With the study of adsorption in HSE06 (starting from r2SCAN+rVV10's structures), we obtain for a (1 0 0) slab of RbSb (space group P21/c) an E_ads of CO (HSE06) of -0.13 eV. Calculations on a (0 1 1) slab of NaErP2S6 (space group P-1) with the study of adsorption in HSE06 (starting from r2SCAN+rVV10's structures) yield an E_ads of CO (HSE06) of -0.37 eV. With the study of adsorption in HSE06 (starting from r2SCAN+rVV10's structures), we obtain for the (111) surface of Cs2P3 (space group Fmmm) an E_ads of CO (HSE06) of -0.12 eV. With the study of adsorption in HSE06 (starting from r2SCAN's structures), we obtain for a (1 1 0) slab of chalcopyrite ZnSnP2 (space group I-42d) an E_ads of CO (HSE06) of -0.51 eV. With the study of adsorption in HSE06 (starting from r2SCAN's structures), we obtain for the (110) surface of Li2InAlTe4 (space group I-4) an E_ads of CO (HSE06) of -0.34 eV. With the study of adsorption in HSE06 (starting from r2SCAN's structures), we obtain for a (0 0 1) slab of NdGaSb2 (space group I-42d) (slab: large) an E_ads of CO (HSE06) of -0.54 eV. Calculations on the (112) surface of NbP (space group I41md) (slab: large) with the study of adsorption in HSE06 (starting from r2SCAN+rVV10's structures) yield an E_ads of CO (HSE06) of -1.82 eV. With the study of adsorption in HSE06 (starting from r2SCAN's structures), we obtain for a (1 1 0) slab of AgCd2InS4 (space group Pmn21) (slab: large) an E_ads of CO (HSE06) of -0.21 eV. Calculations on the (001) surface of chalcopyrite CdSnP2 (space group I-42d) with the study of adsorption in HSE06 (starting from r2SCAN+rVV10's structures) yield an E_ads of CO (HSE06) of -0.14 eV. Calculations on a (10-12) slab of MgAu2Ga (space group P63/mmc) with the study of adsorption in HSE06 (starting from r2SCAN's structures) yield an E_ads of CO (HSE06) of -0.40 eV. With the study of adsorption in HSE06 (starting from r2SCAN+rVV10's structures), we obtain for the (102) surface of MgCdZn2Te4 (space group I-42m) an E_ads of CO (HSE06) of -0.36 eV. Calculations on a (0 1 0) slab of Sc5Zr4N10 (space group C2/m) with the study of adsorption in HSE06 (starting from r2SCAN's structures) yield an E_ads of CO (HSE06) of -1.303 eV. Calculations on a (0001) slab of ilmenite-type ZnTiO3 with the study of adsorption in HSE06 (starting from r2SCAN's structures) yield an E_ads of CO (HSE06) of -0.24 eV, an E_ads of H2O (HSE06) of -0.65 eV and a HSE06 adsorption energy difference (CO minus H2O) of 0.41 eV. With the study of adsorption in HSE06 (starting from r2SCAN's structures), we obtain for a (0 0 1) slab of Ca2TiPt7P3 (space group I-4m2) (slab: large) an E_ads of CO (HSE06) of -1.459 eV. Calculations on the (010) surface of VO (space group Pmmn) with the study of adsorption in HSE06 (starting from r2SCAN's structures) yield an E_ads of CO (HSE06) of -1.06 eV, an E_ads of H2O (HSE06) of -0.54 eV and a HSE06 adsorption energy difference (CO minus H2O) of -0.52 eV. Calculations on a (1 1 0) slab of Al2SiS (space group I-42d) with the study of adsorption in HSE06 (starting from r2SCAN's structures) yield an E_ads of CO (HSE06) of -0.48 eV. With the study of adsorption in HSE06 (starting from r2SCAN+rVV10's structures), we obtain for a (2 0 1) slab of Rb2Te3 (space group Pnma) an E_ads of CO (HSE06) of -0.10 eV. With the study of adsorption in HSE06 (starting from r2SCAN+rVV10's structures), we obtain for a (0 1 0) slab of CdZn2Te3 (space group Cc) an E_ads of CO (HSE06) of -0.17 eV. Calculations on a (1 1 0) slab of chalcopyrite AgAlTe2 with the study of adsorption in HSE06 (starting from r2SCAN's structures) yield an E_ads of CO (HSE06) of -0.41 eV. Calculations on the (010) surface of ScGeTe4 (space group Cmc21) with the study of adsorption in HSE06 (starting from r2SCAN+rVV10's structures) yield an E_ads of CO (HSE06) of -0.03 eV. Calculations on a (0 1 0) slab of Y2Pt3In5 (space group Cmc21) with the study of adsorption in HSE06 (starting from r2SCAN's structures) (remark: on one of two sides that nearly tie) yield an E_ads of CO (HSE06) of -1.215 eV. Calculations on a (0 0 1) slab of RaAg2GeS4 (space group I-42m) with the study of adsorption in HSE06 (starting from r2SCAN+rVV10's structures) yield an E_ads of CO (HSE06) of -0.17 eV. With the study of adsorption in HSE06 (starting from r2SCAN's structures), we obtain for the (10-1) surface of Sr2CaMoO6 (space group P21/c) an E_ads of CO (HSE06) of -1.30 eV. Calculations on the (110) surface of zinc-blende InP (space group F-43m) with the study of adsorption in HSE06 (starting from r2SCAN's structures) yield an E_ads of CO (HSE06) of -0.19 eV.